compound; case; method; remark; Bader charge of C (ground state) [e]; Bader charge of C (with the core hole, counting its charge) [e]; adsorbate's gain of Bader electrons with the core hole (which overstates the charge transfer); range of the initial-state C 1s shifts over the like atoms (highest less lowest) [eV]
β-Si3N4(0001) surface with 6.0 NH2 and 6.0 NH groups per nm²; "C atom (in C6H18N3Zr; bonded to 2 H, N and C; one of 2 alike) of the adsorbed product of the step N-Zr(NEtMe)3* + NH3 → N-Zr(NH2)(NEtMe)2* + HNEtMe (earlier: Zr(NEtMe)4 binds at N-H and loses NEtMe as HNEtMe), coverage 0.67 per nm²"; r2SCAN on r2SCAN+rVV10 geometries; the product may have lower forms; 0.42; -0.71; 0.11; 0.17